Simulation summary

DFT-PBEsol predicts that RbSmS2 (#166) has an average DOS within approximately ±0.2 eV of the Fermi level of 1.976 states/eV per atom, an avg. Fermi velocity vF of 0.577 10⁵ m/s, a spin polarization near EF of 100 % and a maximum atom-resolved spin moment of 5.156 Bohr magnetons.
DFT-PBE gives Sb substituting for Si in MnP-type PdSi (Pnma) (1 in 16) an a-axis lattice constant of 5.697 angstrom, a lattice parameter b of 3.479 angstrom, a unit-cell parameter c of 6.225 angstrom, a ⟨d⟩ from the doped site to its 8 NNs of 2.743 angstrom and a relative variation of the volume per atom of 2.487 %.